DFT results

With r2SCAN, we obtain for Na3Li9Ag6BiSb5 [P-4m2, No. 115] a mean atomic volume of 19.3 Å³/atom. Calculations on Ho8Bi3O8Te [P4/mmm, No. 123] with r2SCAN (remark: 4f moments left out) yield a magnetic moment of 0.00 Bohr magnetons per atom.